compound; space group; case; functional; remark; result
InGaZnO₄; P2/m, #10; Si_Ga-Si_Ga associate, Ga and Zn ordered in rows, charge +2, Ci but nearly C2h symmetry, local vibrational mode: the 3rd highest of 8; r2SCAN meta-GGA; its lab check passed, but had no case like this; "harm. freq. 858 cm⁻¹; harmonic vibrational frequency ω after ²⁸Si-to-³⁰Si isotopic substitution of the defect's two Si atoms 845 cm⁻¹"
β-Ga₂O₃; -; Oᵢ, charge 0, at a 3-fold site of O, C1 symmetry, local vibrational mode: the only one, mainly a stretch of O-O; RPBE at r2SCAN's lattice; its lab check passed, but had no case like this; harm. freq. 980 cm⁻¹